First-principles data

α-Ge3N4 ((0001)-plane biaxial strain: +2%, cell clamped out of plane) was studied in GGA-PBEsol, where its elastic strain energy equals 12.55 meV/atom and its average in-plane stress (tensile positive) equals 8.002 GPa.
Within GGA-PBEsol, CdN2Si in R3m, No. 160 ((0001)-plane biaxial strain: -0.5%) is found to have an elastic strain energy of 0.566 meV/atom and an average in-plane stress (tensile positive) of -1.373 GPa.
Within SevenNet-0 (machine-learned potential), MnS in R-3m, No. 166 ((0001)-plane biaxial strain: -1.6%) is found to have an elastic strain energy of 3.043 meV/atom and an average in-plane stress (tensile positive) of -1.841 GPa.
příbramite (CuSbSe2) in Pnma, No. 62 ((010)-plane biaxial strain: -1%) was studied in PW91, where its elastic strain energy equals 1.158 meV/atom and its average in-plane stress (tensile positive) equals -0.762 GPa.